According to DFT-r2SCAN, BaPtCm2O5 [P4/mbm] has a number of electrons in occupied 5p states per Ba atom of 5.9, a barycentre of the filled part of the Ba 5p band referenced to the valence band edge E_v of -12.04 eV, a number of electrons in occupied 5d states per Pt atom of 8.3, a barycentre of the filled part of the Pt 5d band referenced to the valence band edge E_v of -2.57 eV, a Cm 6d electron count per atom (filled states) of 1.2 and a mean energy of filled Cm 6d states referenced to the top of the valence band of -3.43 eV.

At the DFT-r2SCAN level, Y2Ga2Ge [C2/m] shows an yttrium 4d density of states at the Fermi energy per eV per yttrium atom of 0.69, a gallium 4s density of states at the Fermi energy per eV per gallium atom of 0.020, a gallium 4p density of states at the Fermi energy per eV per gallium atom of 0.25, a germanium 4s density of states at the Fermi energy per eV per germanium atom of 0.030 and a germanium 4p density of states at the Fermi energy per eV per germanium atom of 0.13.